| formula | system | functional | remark | initial-state Ga 1s binding-energy shift (relative to its element's mean in the defect-free film) [eV] | initial-state Ga 1s binding-energy shift (relative to the same atom without the defect) [eV] |
|---|---|---|---|---|---|
| InGaZnO4 (amorphous, quench rate = 3 K/ps) | Ga atom (bonded to 6 O; 3.91 Å from the defect) at an O vacancy (charge +2; the missing O was bonded to 1 In, 1 Ga and 1 Zn; nearest metals Ga at 2.2 Å, In at 2.3 Å, Zn at 2.3 Å, Zn at 2.7 Å and Zn at 3.2 Å) | r2SCAN meta-GGA | not checked against measurements; a learned potential made the glass; without the cell's charged background, about 0.2 eV higher per unit of positive charge; with the core hole its sign may differ | 0.16 | 0.06 |